Within r2SCAN+rVV10 with HSE06 band edges, substitutional lithium on the mercury site (LiHg) in rhombohedral HgIn₄As₄Se (R3m) (optimal growth conditions for forming the defect) is found to have a defect formation energy ΔHD,q (q = 0, EF = EV) of 1.09 eV and a defect formation energy ΔHD,q (q = -1, EF = EV) of 1.12 eV.
Within HSE06, the (101̄2) facet of hexagonal SrAs₂O₆ (P6₃/mcm) (top layer 2 O, then As, from the bulk band edges) is found to have an ionization potential (IP) of 8.76 eV.
Within r2SCAN, the (201) facet of monoclinic Fe₅O₇ (C2/m) (top layer FeO, then Fe) is found to have a work function Φ of 5.02 eV.
Within HSE06, the lanthanum–aluminum complex (LaZr–AlHf) in monoclinic ordered Hf₀.₅Zr₀.₅O₂ (Pc) (ordered arrangement of the alloy atoms) (remark: Al_Hf–La_Zr can rearrange into a lower defect) is found to have a binding energy (EF = Ev + Eg/2, positive means attraction) of 0.13 eV and a binding energy (n-type limit, EF = Ec, positive means attraction) of 0.13 eV.